Computed values

Formula, Symmetry, System, Theory, Remark, Result
In-Zn-O in the amorphous phase (In:Zn at. ratio 1:3), -, "O atom (bonded to 2 In and 2 Zn; 3.30 Å from the defect) at interstitial H (charge +1; as a hydroxyl; nearest metals Zn at 2.4 Å, Zn at 2.5 Å, Zn at 2.5 Å, Zn at 2.5 Å and In at 2.6 Å)", HSE06 on r2SCAN geometries, "such values missed their lab check; a learned potential made the glass; the sign means little, as η is near 1", C_Q(¹⁷O) 2.92 MHz
InGaZnO4, P2/m, "Mg on Zn's site next to a vacancy of Zn, Ga and Zn ordered in rows, charge -1, spin 1/2, about C1 symmetry, nucleus: In with 6 O at 2.09 to 2.24 Å, 4.73 Å from the atom with the most spin", DFT-HSE06, this charge is never the stable one, CQ(¹¹⁵In) -204 MHz; ηQ 0.76; N↑ − N↓ in the atom's Voronoi cell 0.000 electrons; atomic s spin population ρs (PAW sphere) -0.001 electrons